First-principles data

Formula & Case & Method & ∫(ρ↑ − ρ↓) dV over the atom's Voronoi cell [electrons] \\
\hline
4H-silicon carbide & interstitial Fe (Fe$_{\mathrm{i}}$), 4H polytype, charge +1, spin 3/2, about C3v symmetry, nucleus: Si with 4 C at 1.86 to 1.88 Å, 3.93 Å from the atom with the most spin, mean of 3 alike & PBEsol on HSE06 geometries & 0.019 \\